DFT results

r²SCAN gives Rb2ZnTiO4 in P21 a volume of 17 Å³/atom. r²SCAN gives Be$_7$SiN$_6$ in P31m (without spin polarization) a volume of 8 Å³/atom. r²SCAN gives pretulite (ScPO$_4$) a density of 3.69 g/cm³, an energy above competing phases of -152 meV/atom and a cohesive energy of 6.29 eV/atom. In experiments on ScPO4 (I41/amd), the density is 3.7 g/cm³ (tetragonal). r2SCAN+D4 predicts that 1T-PtS$_2$ has a calculated band gap of 0.9 eV. In the lab, it shows a band gap of 0.95 eV (layer-type structure). r2SCAN+rVV10 predicts that RbHS in P2$_1$/m has a change of the mean refractive index with pressure of 30.88 10⁻³ per GPa, a largest acousto-optic figure of merit for longitudinal sound of 24.3 10⁻¹⁵ s³/kg and a largest Brillouin figure n⁷p²/ρv of 248 10⁻⁹ m² s/kg. r²SCAN predicts that NaSn$_2$P$_2$ in R-3m has a volume of 24 Å³/atom. r²SCAN predicts that CsAgBr$_2$ in Cmcm has a formation energy of -1.3 eV/atom. r²SCAN gives AlWO$_4$ in C2/m a static dielectric constant of 22. r²SCAN predicts that KBi(CO$_3$)$_2$ in R-3 has an electronic permittivity by r2SCAN of 3.06. r²SCAN predicts that NbP$_3$O$_{10}$ in P2$_1$ has a volume of 14 Å³/atom. r2SCAN+rVV10 gives InTe in F-43m a net magnetic moment of 0.0 μB/atom. linear response in PBEsol gives LaRh$_6$Si$_4$ in P-6m2 an electron-phonon coupling λ of 0.22. a learned potential, harmonic, on a structure that the potential relaxed and DFT didn't predicts that ordered K$_{0.5}$Na$_{0.5}$IO$_3$ in Pc (element: K) has a lowest optical phonon at Γ (negative if imaginary) by a learned potential of 7 cm⁻¹, a highest phonon at Γ without the LO shift by a learned potential of 826 cm⁻¹, a lowest phonon among the waves that double the cell (negative if imaginary) by a learned potential of -10 cm⁻¹ and a top of the phonon spectrum by a learned potential of 853 cm⁻¹. BEEF-vdW against the same mixture predicts that LiRh2Al in Fm-3m (compare: mixture) has an energy in BEEF-vdW above the mixture of its competing phases of 12 meV per atom. r²SCAN predicts that SrRh$_2$ in Fd-3m has a formation energy of -0.3 eV/atom. r2SCAN, for the best-conducting or the mean polarisation gives ScTiN$_2$ in R-3m an energy of the lowest plasmon for the best-conducting or the mean polarisation of 2.07 eV. r²SCAN predicts that Li$_3$RhB$_2$C$_2$ in R-3m has a formation energy of -0.4 eV/atom. r²SCAN predicts that ZrIn$_3$ in I4/mmm has a spin polarisation of the current, negative for the minority spin of 0.0 %, a lowest plasma frequency of any direction of 2.98 eV, a highest plasma frequency of any direction of 4.60 eV, a resistivity times mean free path of 22.4 10⁻¹⁶ Ω m², a resistivity times mean free path, along the best axis of 18.4 10⁻¹⁶ Ω m² and a resistivity times mean free path, along the worst axis of 39.9 10⁻¹⁶ Ω m². G0W0 with spin-orbit coupling predicts that HgPdF$_6$ in R-3 has a calculated band gap of 4.2 eV. r²SCAN gives LaV3O9 in P21/m (remark: without LO-TO splitting) a highest zone-center phonon frequency of 994 cm-1. r2SCAN+rVV10 gives Na2LiGa3I12 in P21/c a largest Brillouin figure n⁷p²/ρv of 964.3 10⁻⁹ m² s/kg, a change of the mean refractive index with pressure of 98.08 10⁻³ per GPa, a largest stress-optic coefficient of 56.65 per TPa and a largest acousto-optic figure of merit for longitudinal sound of 305.5 10⁻¹⁵ s³/kg. r²SCAN predicts that Mg$_6$AuPb$_2$ in P-62m has a calculated band gap of 0.0 eV. the Wannier-Mott model (on r2SCAN's masses and permittivity) predicts that spinel CdAl$_2$Se$_4$ has a radius of the exciton by the Wannier-Mott model of 41.6 Å and a binding energy of the exciton by the Wannier-Mott model of 0.025 eV. r2SCAN, of the electrons alone, at long wavelengths predicts that scheelite-type YVO$_4$ has a refractive index of 2.144 and a birefringence of 0.093. When YVO4 (I41/amd) is measured, the refractive index is 1.97 (at 800 nm) and the size of the birefringence is 0.2268 (single crystal, at 589 nm, positive uniaxial). r2SCAN+rVV10 gives Li$_4$OBr$_2$ in P-6 a volume of 18 Å³/atom. r²SCAN predicts that Rb$_2$PbSnO$_3$ in R3m has a net magnetic moment of 0.0 μB/atom. r²SCAN gives Ca5MgTi6O18 in Pmc21 a net magnetic moment of 0.0 μB/atom. HSE06 gives XeCl$_2$ in Ibam a calculated least direct gap of 3.98 eV. r2SCAN+rVV10 gives La2Ga2Br in P63/mmc a density of 6.28 g/cm³, an energy above competing phases of 8 meV/atom, a cohesive energy of 4.41 eV/atom and a states at Fermi level of 0.35 per eV per atom. HSE06 predicts that Sn(OH)$_2$ in C2/c has a calculated least direct gap of 2.38 eV. r2SCAN+rVV10 predicts that Li$_4$CdP$_2$ in R-3m has a lowest optical vibration at Γ of 63 cm⁻¹ and a highest vibration at Γ, with the longitudinal shift of 443 cm⁻¹. HSE06 gives Lu$_2$SnTe$_4$ in Fd-3m a calculated least direct gap of 1.30 eV.